DFT results

crystal  symmetry  case  theory  remark  result
wurtzite AlN  P63mc  O on N's site next to Zr on Al's site  r²SCAN  -  transition level above valence band (+2/+1) 3.09 eV; transition level above valence band (+1/0) 3.78 eV; transition level above valence band (0/-1) 4.21 eV; transition level above valence band (-1/-2) 4.82 eV
sphalerite ZnTe  -  complex formed by a vacant Te site and an Al dopant on a Zn site  HSE  the host may rearrange around Al_Zn–v_Te(-1); Al_Zn–v_Te can rearrange into a lower defect  transition level above valence band (+1/-1) 1.38 eV; transition level below conduction band (+1/-1) 0.86 eV